{"compound": "pristine (100) surface of TiN", "system": "reaction RuCpEt(CO)2 → C9H9O2Ru* + H* (by C-H scission, with the H going to the surface's N; RuCpEt(CO)2 = dicarbonyl(cyclopentadienyl)(ethyl)ruthenium), 1.16 nm² supercell", "method": "r²SCAN+rVV10", "newly formed H-N bond length in the product [angstrom]": 1.03}